DFT results

- FrBaRhH6 (space group F-43m): r2SCAN meta-GGA cell volume per atom 16.9 A^3/atom
- MgSe (space group P63/mmc): HSE06 hybrid DFT calculated band gap Eg 2.92 eV [observed: MgSe (zinc blende, F-43m): band gap = 4.05 eV (300 K)]
- Ba3W2O9 (space group Cm), spin polarization neglected: r2SCAN meta-GGA density 7.68 g/cc, E_coh 6.32 eV per atom
- Ag2TeBr6 (space group R-3): r2SCAN+rVV10 effective hole mass mh* along the direction of largest mass 3.54 m_e, energy separation between the highest and second-highest valence bands at the VBM k-point 0.11 eV, smallest splitting between the lowest and next conduction bands near the conduction band minimum 0.03 eV, closest approach in energy of the top valence band to the next lower band around the VBM 0.00 eV, avg. intralayer hole eff. mass 2.32 m_e
- InSb2S4I (space group C2/m): r2SCAN+rVV10 cell volume per atom 26.2 A^3/atom
- CaRhH7 (space group Cm): r2SCAN meta-GGA density 2.94 g/cc, E_compound − E_competing phases 66 meV atom⁻¹, E_coh 2.96 eV per atom
- BaIr2Ge2 (space group I4/mmm): DFT (PBEsol) density 10.85 g/cc, DOS at EF 0.23 per eV per atom
- GaSn2Br5 (space group Pbcn): an independent-particle absorption spectrum (r2SCAN+rVV10, shifted to HSE06's gap) 589 nm birefringence 0.141, real part of the complex refractive index at 589 nm 2.63, calculated absorption onset relative to the band gap 0.27 eV
- NaLaGeS4 (space group P21): r2SCAN meta-GGA ΔEf -1.44 eV per atom
- RbInMo2O8 (space group R-3), temperature: 300: Boltzmann equation in PET-MAD, on a structure that the potential relaxed and DFT didn't proportion of lattice thermal conductivity due to interband phonon tunnelling at 300 K (Boltzmann transport, machine-learned interatomic potential) 27 %, fractional four-phonon scattering rate Γ4/Γ_tot of heat-carrying phonons at 300 K from the Boltzmann transport equation (BTE) using an ML interatomic potential 21 %, Λ50 at 300 K (phonon BTE, MLIP) 3.6 nm
- Ho(IO3)3 (space group R-3): r2SCAN+D4 cell volume per atom 15.7 A^3/atom
- kappa-Co3AlC (space group Pm-3m): r2SCAN meta-GGA density 6.97 g/cc, E_coh 5.18 eV per atom, DOS at EF 0.353 per eV per atom